CH3C(O)2CC(CH)O/Ru(10-15) adsorption system
functional: rev-vdW-DF2
shortest interfacial C–Ru bond, adsorbate C to surface Ru: 2.04 Å
shortest interfacial O–Ru bond, adsorbate O to surface Ru: 2.00 Å
d_max(C-C) within the adsorbate: 1.54 Å
longest carbon-oxygen bond length in the adsorbate: 1.48 Å